| compound | symmetry | case | functional | remark | result |
|---|---|---|---|---|---|
| TiAgGa2 | P4/mmm, no. 123 | lattice parameters set to ZrAgGa2 values | PBEsol+DMFT | - | max. long-lived d moment (PM state) 0.236 μ_B; maximum instantaneous local moment of a d shell 1.676 μ_B; quasiparticle mass renormalisation 1.209 |
| Sr3MgCo2O6 | C2 | - | PBEsol+DMFT | not the ground state | max. long-lived d moment (PM state) 2.832 μ_B; maximum instantaneous local moment of a d shell 2.865 μ_B |
| ScPd2ZnGa2 | P-3m1, no. 164 | - | PBEsol+DMFT | - | max. long-lived d moment (PM state) 0.013 μ_B; maximum instantaneous local moment of a d shell 0.719 μ_B; quasiparticle mass renormalisation 1.008 |
| Zr2VMo2 | R-3m | on the lattice of Ti2VMo2 | PBEsol+DMFT | - | max. long-lived d moment (PM state) 0.216 μ_B; maximum instantaneous local moment of a d shell 1.862 μ_B; quasiparticle mass renormalisation 1.106 |
| RuSe2 | P4_2/mnm, no. 136 | - | PBEsol+DMFT | - | max. long-lived d moment (PM state) 0.079 μ_B; maximum instantaneous local moment of a d shell 1.466 μ_B; quasiparticle mass renormalisation 1.107 |
| MnSiO3 | Pmma, no. 51 | lattice parameters set to CuSiO3 values | PBEsol+DMFT | - | max. long-lived d moment (PM state) 4.820 μ_B; maximum instantaneous local moment of a d shell 4.838 μ_B |
| VZnGa2 | P4/mmm | - | PBEsol+DMFT | - | max. long-lived d moment (PM state) 1.033 μ_B; maximum instantaneous local moment of a d shell 2.155 μ_B; quasiparticle mass renormalisation 1.916 |
| MgV2S6 | C2/m, no. 12 | - | PBEsol+DMFT | - | max. long-lived d moment (PM state) 0.000 μ_B; maximum instantaneous local moment of a d shell 1.718 μ_B |
| orthorhombic CuGeO3 | Pmma, no. 51 | biaxial ε∥ = +1%, (001) plane | PBEsol+DMFT | not the ground state | max. long-lived d moment (PM state) 0.864 μ_B; maximum instantaneous local moment of a d shell 0.942 μ_B |
| ScPtPdIn | F-43m, no. 216 | - | PBEsol+DMFT | - | max. long-lived d moment (PM state) 0.019 μ_B; maximum instantaneous local moment of a d shell 0.697 μ_B; quasiparticle mass renormalisation 1.006 |
| epsilon-TiO | - | - | PBEsol+DMFT | - | max. long-lived d moment (PM state) 0.000 μ_B; maximum instantaneous local moment of a d shell 1.476 μ_B; quasiparticle mass renormalisation 1.212 |
| Ir4Fe | R-3m | - | PBEsol+DMFT | - | max. long-lived d moment (PM state) 2.094 μ_B; maximum instantaneous local moment of a d shell 2.569 μ_B |